Computed values

Calculations on MgAgZn [P$\bar{6}$m2] with hybrid DFT (HSE06) yield an electronic density of states near the Fermi level (within about 0.4 eV) of 0.232 states/eV per atom. With DFT (r2SCAN), we obtain for a neutral Sc-on-Zn antisite in MgSc2Zn [P4/mmm] (32-atom cell) an electronic density of states near the Fermi level (within about 0.4 eV) of 0.977 states/eV per atom. Calculations on Zr$_5$Cu$_2$Al (100) [I4/mmm] (10.7 Å thin film) with HSEsol yield a computed electronic band gap of 0.00 eV. Calculations on neutral antisite iodine on the chlorine sublattice (I$_\text{Cl}$) in ZrI$_2$Cl [Amm2] (32 atoms per supercell) with r2SCANh yield a computed energy gap between occupied and unoccupied states of 0.847 eV.